Computed values

Crystal & Space group & System & Method & Strain energy [meV atom⁻¹] & Stress along the uniaxial loading direction (positive for tension) [GPa] \\
\hline
Ti$_{3}$VC$_{2}$N$_{2}$ & R$\bar{3}$m & ε_[0001] = -0.8%, uniaxial & PET-OMAD-S (machine-learned potential) & 0.705 & -2.979 \\
ordered Si$_{0.5}$Ge$_{0.5}$ & P3m1 & ε_[1$\bar{1}$00] = +1%, uniaxial & Tersoff (force field) & 0.961 & 1.446 \\